Simulation summary

According to PBE+U, CsGeVO4 (Pnma) has an enthalpy of formation of -2.24 eV/atom.